Computed values

compound; space group; case; method; remark; result
CH2C(C)NH2 adsorbed on Co(0001); -; -; rev-vdW-DF2; this method missed its lab check; ΔEf (vs. CH4(g), NH3(g), H2(g)) 3.16 eV
α-cristobalite SiO2(101) with 4.9 single silanols per nm²; -; "etch step (*O)2SiF2 + MeOH(g) → (*O)SiF2(OCH3) + *OH (MeOH breaking the Si-O back bond; once the site has reacted with 1 HF), 1.63 nm² cell"; RPBE//r²SCAN+rVV10; "r2SCAN+rVV10 missed its lab check on barriers; a higher saddle may lie on the way"; "activation energy Ea with respect to the adsorbed reactant state 1.61 eV; ΔETS vs. isolated reactants 1.22 eV; backward barrier 0.63 eV"
alpha-Al2O3; R-3c, No. 167; Zr_Al, charge 0, spin 1/2, about C1 symmetry, nucleus: O with 3 Al at 1.80 to 1.95 Å and 1 Zr at 2.07 Å, 2.07 Å from the atom with the most spin; HSE06; -; "principal component of A(¹⁷O) with the smallest absolute value 5.25 MHz; intermediate-magnitude principal value of the ¹⁷O hyperfine tensor 5.49 MHz; principal component of A(¹⁷O) with the largest absolute value -13.6 MHz; core-polarization contribution to the ¹⁷O isotropic hyperfine coupling constant 3.29 MHz"
free-standing (100)-cut membrane of rutile-structured TiO2 (P42/mnm) comprising 10 cationic layers; -; bare surfaces; one-shot HSE06 on r²SCAN+rVV10 orbitals and geometries; not checked against measurements; γ_surf (mean of both faces) 0.8 J/m²
amorphous InGaZnO4; -; "Ga atom (bonded to 5 O; 3.84 Å from the defect) at an O vacancy (charge +2; the missing O was bonded to 2 In and 1 Zn; nearest metals Zn at 2.0 Å, In at 2.1 Å, In at 2.3 Å, Zn at 2.7 Å and Zn at 3.1 Å)"; r2SCAN; "such values missed their lab check; a learned potential made the glass; the sign means little, as η is near 1"; "NQCC C_Q for Ga-71 18.6 MHz; electric field gradient asymmetry parameter 0.92"
boron-doped wurtzite GaN (4.17% of cation sites); -; (0001) epitaxial film, biaxial strain of +1%, alloy modelled by one Ga46B2N48 SQS, spatially uniform P reversal passing through hexagonal BN-like layers; r²SCAN+rVV10; -; "ferroelectric polarization Ps along c, half of the total reversal 2P_s 132.7 μC/cm2; mean distance moved by the anions relative to the cations 1.237 Å; Z* of an anion averaged over its travel -3.00 e"
diamond cubic Si; Fd-3m, No. 227; Se_Si-V_Si, charge 0, spin 1, about C3v symmetry, nucleus: Si with 4 Si at 2.36 to 2.37 Å, 3.99 Å from the atom with the most spin, mean of 6 alike; PBEsol on HSE06 geometries; the ground state is unsure; site spin magnetisation (Voronoi-cell integration) 0.030 electrons
the aqueous cleavage of the Si-O bond of Si(OSiH3)2(OH)-OSiH3 (a cluster model of SiO2) by HF2⁻; -; 3 further explicit waters, etchant at 1 mol/L, associative path; ωB97M-V/SMD//B3LYP-D4; "this method missed its lab check; the change with temperature is unreliable"; "maximum Gibbs energy rise from the reactants or any minimum to a later transition state at 80 °C 56.3 kJ/mol; log10 of the reaction rate per bond in 1/s from the Eyring equation at 80 °C with 1 M etchant 4.5"